Simulation summary

crystal  space group  system  theory  remark  result
C₄H₁₀N₂O₂  Pnma, no. 62  -  PBEsol+D3(BJ)  -  m_h* (harmonic average over directions) 3.086 mₑ
Hg₃S₄Sn  P4̄3m, no. 215  -  LDA  -  m_h* (harmonic average over directions) 0.915 mₑ
Ag₂CuF₄  Cmce, no. 64  under biaxial strain of +1% in the (001) plane  r²SCAN  -  m_h* (harmonic average over directions) 1.748 mₑ; largest atomic spin magnetic moment 0.716 μ_B; strain energy E_s 0.587 meV/atom; direction-averaged in-plane stress σ_ip (positive for tension) 0.725 GPa
Ge₃N₈Si₃  R3, no. 146  uniaxial [0001] strain of +1.5%  GLLB-SC  doubtful  m_h* (harmonic average over directions) 1.506 mₑ
BiOI (bismuthyl iodide)  -  two-dimensional (2D) nanosheet  LDA  -  m_h* (harmonic average over directions) 0.451 mₑ
Ge₆Si₅Sn  C222, no. 21  -  r²SCAN  -  m_h* (harmonic average over directions) 0.143 mₑ
ILi₆O₅P  F4̄3m, no. 216  under biaxial strain of +3% in the (001) plane  r²SCAN  doubtful  m_h* (harmonic average over directions) 3.174 mₑ
CSe₂ (carbon diselenide)  Pbcn, no. 60  -  r²SCAN+D3(BJ)  doubtful  m_h* (harmonic average over directions) 0.805 mₑ